PBE+D3(BJ) run on α-Ge3N4, +3% biaxial strain in the (11-20) plane, other dimensions held finished: calculated smallest direct gap = 1.764 eV
DFT-r2SCAN run on tetragonal sodium protactinium fluoride (Na3PaF8) in I4/mmm, #139, -1.2% uniaxial strain along [001] (remark: without LO-TO splitting) finished: highest zone-center phonon = 544 cm-1
DFT-r2SCAN run on β-tin Si in I41/amd finished: density = 3.056 g/cm³, mean distance to the nearest neighbour = 2.479 Å, lattice constant a = 4.774 Å, lattice constant c = 2.678 Å, mean distance from the Si site to its 6 nearest neighbours = 2.545 Å [experiment: Si (cubic, Fd-3m): density 2.33 g/cm³ (298 K)]
DFT-PBEsol run on delafossite AgTaN2 in R-3m finished: calculated smallest direct gap = 1.190 eV